First-principles data

Formula & Space group & System & Functional & ¹⁷O isotropic hyperfine coupling constant [MHz] & Anisotropic ¹⁷O hyperfine coupling constant b (A∥ = a + 2b) [MHz] & e²qQ/h for ¹⁷O [MHz] & EFG asymmetry parameter η & Site spin magnetisation (Voronoi-cell integration) [electrons] & p-projected spin magnetization within the atom's PAW sphere [electrons] \\
\hline
monoclinic hafnium oxide & P2$_{1}$/c & F$_{\mathrm{i}}$-Nb$_{\mathrm{Hf}}$ associate, charge -2, spin 1, about C1 symmetry, nucleus: O with 3 Hf at 2.14 to 2.25 Å and 1 Nb at 2.19 Å, 2.19 Å from the atom with the most spin & HSE & 0.82 & 2.03 & 1.01 & 0.57 & 0.064 & 0.012 \\